RhNiAgRu3 (No. 38) / DFT-PBEsol / formation energy 0.5 eV/atom
Mg3NiAu2 (No. 123) / DFT-PBEsol (remark: without LO-TO splitting) / highest zone-center phonon 307 cm-1
Cs4TaNb3N8 (No. 81) / LAK (remark: doubtful: it includes the strain energy of another functional's geometry) / formation energy -1.0 eV/atom
HfTiV2N4 (Pmm2), -0.8% uniaxial strain along [001] / DFT-PBEsol / volume 9 Å³/atom